First-principles data

## Pt4Ni(1 0 1) surface (I4/m), outermost layer Ni, subsurface Pt and, on the other side, outermost layer Pt, subsurface Pt and Pt
r²SCAN results
mean surface energy γ: 1.95 J m⁻²
mean direction-averaged surface stress (tensile positive): 1.6 N/m

## LaCa2SbO6(0 0 1) surface (P21/c), outermost layer O, subsurface O and LaSb and, on the other side, outermost layer O, subsurface Ca
r²SCAN results
mean surface energy γ: 1.08 J m⁻²
height of occupied surface states above the valence-band maximum (VBM): 0.27 eV
surface LUMO depth below the bulk conduction band minimum: 0.87 eV
mean direction-averaged surface stress (tensile positive): 0.4 N/m

## PdP2O6(0 1 0) surface (Pmna), outermost layer half a plane of Pd, subsurface 2 O
r²SCAN results
mean surface energy γ: 0.56 J m⁻²
surface LUMO depth below the bulk conduction band minimum: 0.98 eV
mean direction-averaged surface stress (tensile positive): -0.1 N/m

## La3SbO7(0 0 1) surface (Cmcm), outermost layer La2O3, subsurface 2 O and, on the other side, outermost layer 2 O, subsurface LaSb
r²SCAN results
mean surface energy γ: 1.09 J m⁻²
surface LUMO depth below the bulk conduction band minimum: 0.19 eV
mean direction-averaged surface stress (tensile positive): 0.2 N/m